HSE06 hybrid DFT predicts that the C_O–La_Hf complex in HfZrO4 (hafnium zirconate) in No. 7 (polar orthorhombic phase, Hf and Zr in alternate (001) planes, charge 0, spin 1/2, on the O site with 2 Hf and 2 Zr at a mean 2.19 Å, about C1 symmetry, nucleus: Zr with 7 O at 2.00 to 2.58 Å and 1 C at 2.15 Å, 2.15 Å from the atom with the most spin) (remark: this charge is never the stable one; the isotropic part lacks core polarization) has an axial ⁹¹Zr hyperfine coupling b (A∥ = a + 2b) of -1.31 MHz. HSE06 hybrid DFT gives a Pt_Zr center in baddeleyite (zirconium(IV) oxide) (charge -1, spin 1/2, about C1 symmetry, nucleus: Zr with 7 O at 1.99 to 2.32 Å, 3.97 Å from the atom with the most spin) (remark: hardly checked against measurements for such a metal; this charge is never the stable one; the isotropic part lacks core polarization) an axial ⁹¹Zr hyperfine coupling b (A∥ = a + 2b) of -1.28 MHz.